{"compound": "a free-standing (010) film of 6 cation layers cut from monoclinic (P21/c) ZrO2", "system": "with 2 HCl taken up on each face per 27 Å² cell", "method": "r2SCAN+rVV10", "remark": "not checked against measurements", "cation layer 1–2 spacing (surface layer = 1, avg. of both sides) [Å]": 2.611, "cation layer 2–3 spacing (surface layer = 1, avg. of both sides) [Å]": 2.625, "cation layer 3–4 spacing (surface layer = 1, avg. of both sides) [Å]": 2.615}